compound, case, theory, remark, "log10 of the reaction rate per bond in s⁻¹ at 400 °C, in equilibrium with the gas at 1 bar", "log10 of the reaction rate per bond in s⁻¹ at 900 °C, in equilibrium with the gas at 1 bar"
amorphous silicon oxycarbide with 9% C and no H (modelled as Si42C10O64), "reaction Si-O + CH3OH → Si-OCH3 + H-O of one molecule with one Si-O bond, at one 1.67 Å bond picked as typical, with the attacked Si bonded to 3 O and 1 C, and the leaving O to 2 Si at an angle of 131° to the bond", transition-state theory on r2SCAN+rVV10, not checked against measurements; the glass is a bond-switching model; other bonds change too; no tunnelling or back reaction, -10.9, -4.8